DFT results

CdNi4Lu [F-43m, cubic] by DFT (r2SCAN) => zz component of the Lu electric-field-gradient tensor in its principal axis system 0.00 ×10²¹ V/m², zz component of the Ni electric-field-gradient tensor in its principal axis system -1.84 ×10²¹ V/m², EFG asymmetry (Ni) 0.00, magnitude of e²qQ/h at the Ni site 7.22 MHz, highest-frequency Ni NQR line 3.61 MHz, zz component of the Cd electric-field-gradient tensor in its principal axis system 0.00 ×10²¹ V/m²
FeAcN3 [C2/m, monoclinic] by DFT (r2SCAN) => zz component of the Fe electric-field-gradient tensor in its principal axis system -8.69 ×10²¹ V/m², EFG asymmetry (Fe) 0.85, zz component of the Ac electric-field-gradient tensor in its principal axis system 22.4 ×10²¹ V/m², EFG asymmetry (Ac) 0.73